Computed values

We ran r²SCAN+DMFT at 600 K with no U on the anions on monoclinic Li3Mn2Cl8 (space group P2/c) (double counting: following, bands: r2scan, kelvin: 600, wavelength: 633) and found that its paramagnetic band gap in the DMFT optical calculation is 1.2 eV, its DMFT-calculated reflectivity R at λ = 633 nm is 9 %, its DMFT absorption coefficient at 633 nm is 0.3 per μm, its photon energy at which an insulator's DMFT absorption coefficient reaches 5 μm⁻¹ is 3.0 eV and its DMFT solar absorptance of an insulating film 200 nm thick is 12 %.